First-principles data

## monoclinic zirconium oxide (space group P2_1/c, No. 14), Ti–O defect pair (Ti_Zr–O_i), charge -1, spin 1/2, about C1 symmetry, nucleus: Zr with 8 O at 2.07 to 2.35 Å, 2.13 Å from the atom with the most spin
DFT-HSE06 results
remark: this charge is never the stable one; the isotropic part is numerically unsure by about 3 MHz; the isotropic part lacks core polarization
isotropic ⁹¹Zr hyperfine coupling a: 15.3 MHz

## HfZrO4 (space group Pc), Mg on Hf's site next to Y on Hf's site, polar orthorhombic phase, Hf and Zr in alternate (001) planes, charge 0, spin 1/2, about C1 symmetry, nucleus: Zr with 7 O at 2.05 to 2.27 Å, 2.09 Å from the atom with the most spin
DFT-HSE06 results
remark: a lower, rearranged state exists; the isotropic part is numerically unsure by about 3 MHz; the isotropic part lacks core polarization
isotropic ⁹¹Zr hyperfine coupling a: 14.0 MHz